Within PBEsol ΔSCF on r²SCAN+rVV10 geometries, a C atom (in a molecule with no bond to the surface; bonded to 3 H and C; one of 2 alike) of intact adsorbed Hf(MeCp)2Me(OMe) on a-SiO$_2$ (4.1 OH/nm²) (coverage 0.69 per nm²) (remark: not checked against measurements; one small patch, and a learned potential made the glass; the surface is metastable, as it has a lower form) is found to have a core-level C 1s binding-energy shift (relative to C bonded to 3 H and C in gaseous Hf(MeCp)2Me(OMe)) of -0.15 eV.
Within r²SCAN ΔSCF on r²SCAN+rVV10 geometries, a C atom (bonded to H and 2 C; one of 3 alike) of intact adsorbed MgCp2 on Si(100)-(2×1) with every dimer capped by one NH$_2$ and one H, the NH$_2$ groups aligned on one side of the row (coverage 0.85 per nm²) (remark: not checked against measurements; partly dissociated, with a bond stretched by over 18%) is found to have a C 1s core-level shift with respect to C bound to H, 2 C and Mg in gas-phase magnesocene of -2.84 eV, an initial-state part of the C 1s shift (relative to C bonded to H, 2 C and Mg in gaseous MgCp2) of -1.38 eV and a final-state (screening) part of the C 1s shift (relative to C bonded to H, 2 C and Mg in gaseous MgCp2) of -1.46 eV.
A C atom (bonded to 2 O and C, and to Ru of the surface) of intact adsorbed acetic acid on clean RuAl(110) surface (coverage 1.00 per nm²) was studied in RPBE ΔSCF on r²SCAN+rVV10 geometries (remark: not checked against measurements), where its C 1s core-level shift (CLS) referenced to C with 2 O and one C as neighbors in the free AcOH molecule, with the surface's pre-adsorption work function added equals -3.58 eV.
A C atom (bonded to 2 H, C and Si) of intact adsorbed Si(nPr)Cl3 on bare (110)-oriented molybdenum surface (coverage 0.89 per nm²) was studied in PBEsol ΔSCF on r²SCAN+rVV10 geometries (remark: not checked against measurements; at best metastable, as a reacted form is lower), where its core-level C 1s binding-energy shift (relative to C bonded to 2 H, C and Si in gaseous Si(nPr)Cl3, after adding the adsorbate-free surface's work function) equals -1.15 eV.
A C atom (in C2H2F3O2; bonded to H, 2 O and C) of reacted CF3COOH (turned into C2H2F3O2 (with H from the slab, on Ru)) on Ru(0001), with a full layer of H in fcc hollows (coverage 0.99 per nm²) was studied in PBEsol ΔSCF on r²SCAN+rVV10 geometries (remark: not checked against measurements; other products may be lower), where its C 1s core-level shift (CLS) referenced to C with 2 O and one C as neighbors in the free CF$_3$COOH molecule, with the surface's pre-adsorption work function added equals -3.29 eV.
A C atom (in C2H5S; bonded to 2 H, C and S) of reacted EtSH (split into C2H5S (on Hf) and H (on O)) on clean monoclinic HfO$_2$($\bar{1}$11) surface (coverage 0.76 per nm²) was studied in r²SCAN ΔSCF on r²SCAN+rVV10 geometries (remark: not checked against measurements; other products may be lower), where its core-level C 1s binding-energy shift (relative to C bonded to 2 H, C and S in gaseous EtSH) equals -1.45 eV, its initial-state part of the C 1s shift (relative to C bonded to 2 H, C and S in gaseous EtSH) equals 0.03 eV and its final-state (screening) part of the C 1s shift (relative to C bonded to 2 H, C and S in gaseous EtSH) equals -1.48 eV.
Within r²SCAN ΔSCF on r²SCAN+rVV10 geometries, a C atom (in C4H12NSi; bonded to 3 H and Si; one of 2 alike) of the adsorbed product of the step O-H* + SiMe2(NMe2)2 → O-SiMe2(NMe2)* + HNMe2 on hydroxylated α-Al$_2$O$_3$(0001) surface with 15.3 bridging OH groups per nm² (coverage 0.73 per nm²) (remark: not checked against measurements; the product may have lower forms) is found to have a C 1s BE shift referenced to C attached to 3 H and one Si in BDMADMS vapor of -0.92 eV, a C 1s XPS binding energy shift due to initial-state effects, relative to C attached to 3 H and Si in bis(dimethylamino)dimethylsilane (BDMADMS) vapor of -0.08 eV and a screening contribution to ΔBE(C 1s) relative to C bonded to 3 H and Si in gaseous (CH3)2Si[N(CH3)2]2 of -0.84 eV.
A C atom (in CH5InN; bonded to 3 H and In) of the adsorbed product of the step N-InMe2* + NH3 → N-InMe(NH2)* + CH4 (earlier: InMe3 binds at N-H and loses Me as CH4) on (0001) surface of β-Si$_3$N$_4$ with NH$_2$ and NH coverages of 6.0 and 6.0 nm⁻² (coverage 0.67 per nm²) was studied in HSE06 ΔSCF on r²SCAN+rVV10 geometries (remark: not checked against measurements; the product may have lower forms), where its ΔBE(C 1s) vs. C bonded to 3 H and In in InMe3(g) equals -1.62 eV.
Within HSE06 ΔSCF, a C atom (bonded to 1 C at 1.69 Å and 3 Si at 1.91 to 1.96 Å; bonded to the added C; 6.3 Å into the 4H-SiC from the interface at the Si face (0001) of 4H-SiC) at C on Si's site (charge 0; 5.8 Å into the 4H-SiC from the interface at the Si face (0001) of 4H-SiC) in a stack of nitrogen-containing SiO$_2$ on the ±(0001) surfaces of 4H-SiC (remark: atoms' shifts narrowly missed their lab check; one small model of the interface) is found to have a C 1s chemical shift relative to the same atom in the absence of the defect of 0.65 eV.
Within PBEsol ΔSCF on r²SCAN+rVV10 geometries, a C atom (in C6H15O3Si; bonded to 2 H, O and C; C-O 1.44 Å, C-C 1.51 Å; one of 2 alike) of reacted Si(OEt)4 (split into C6H15O3Si (on W) and C2H5O (on W)) on bare (110)-oriented tungsten surface (coverage 0.88 per nm²) (remark: not checked against measurements; other products may be lower) is found to have a core-level C 1s binding-energy shift (relative to C bonded to 2 H, O and C in gaseous Si(OEt)4, after adding the adsorbate-free surface's work function) of -0.84 eV.
Interstitial H neighboring Si-site As in 4H-silicon carbide (4H polytype, charge 0, on the Si site with 4 C at 1.88 to 1.89 Å, atom: C with 4 Si at 1.86 to 1.89 Å, 2.2 Å from the defect) was studied in HSE06 ΔSCF on r²SCAN geometries (remark: such values missed their lab check), where its C 1s core-level shift relative to the same site in the perfect crystal equals -0.24 eV and its C 1s binding energy minus its site-averaged value in the defect-free lattice equals -0.22 eV.
Within r²SCAN ΔSCF on r²SCAN+rVV10 geometries, a C atom (bonded to 3 H and N; one of 4 alike) of intact adsorbed SiH2(NMe2)2 on clean NiAl(110) surface (coverage 1.08 per nm²) (remark: not checked against measurements; the hole is probably overscreened in this small cell) is found to have a core-level C 1s binding-energy shift (relative to C bonded to 3 H and N in gaseous SiH2(NMe2)2, after adding the adsorbate-free surface's work function) of -0.27 eV and a final-state (screening) part of the C 1s shift (relative to C bonded to 3 H and N in gaseous SiH2(NMe2)2, after adding the adsorbate-free surface's work function) of -1.75 eV.
A C atom (bonded to 3 H and N) of intact adsorbed MeNH2 on bare CoSi2(111), ending in a Si-Co-Si trilayer (coverage 0.91 per nm²) was studied in PBEsol ΔSCF on r²SCAN+rVV10 geometries (remark: not checked against measurements), where its core-level C 1s binding-energy shift (relative to C bonded to 3 H and N in gaseous MeNH2, after adding the adsorbate-free surface's work function) equals -0.25 eV.
A C atom (bonded to H, O and 2 C) of intact adsorbed iPrOH on bare Rh(111) (coverage 1.01 per nm²) was studied in r²SCAN ΔSCF on r²SCAN+rVV10 geometries (remark: not checked against measurements), where its core-level C 1s binding-energy shift (relative to C bonded to H, O and 2 C in gaseous iPrOH, after adding the adsorbate-free surface's work function) equals -0.94 eV, its initial-state part of the C 1s shift (relative to C bonded to H, O and 2 C in gaseous iPrOH, after adding the adsorbate-free surface's work function) equals 1.54 eV and its final-state (screening) part of the C 1s shift (relative to C bonded to H, O and 2 C in gaseous iPrOH, after adding the adsorbate-free surface's work function) equals -2.48 eV.